RPBE//rev-vdW-DF2 gives the reaction Al(C2H5)(Cp)* → Al(C2H5)* + (Cp)* on Al-terminated NiAl(100) (remark: an adsorbate's ring lies on the surface, and has nearly left its metal) an activation barrier from the adsorbed reactant of 0.32 eV.

harmonic transition-state theory on r2SCAN+rVV10//rev-vdW-DF2 gives the reaction Al(EtCp)Cl2* → Al(EtCp)Cl* + Cl* on Al/Co-terminated CoAl(110) (remark: the same calculation in rev-vdW-DF2 missed its lab check on barriers; an adsorbate's ring lies on the surface, and has nearly left its metal; the slab's lower magnetic state isn't used) a log10 of the forward rate constant in s⁻¹ (200 °C) of 11.6, a log10 of the forward rate constant in s⁻¹ (300 °C) of 11.8, a log10 of the forward rate constant in s⁻¹ (400 °C) of 11.9 and a log10 of the backward rate constant in s⁻¹ (300 °C, per site at unit coverages) of 9.8.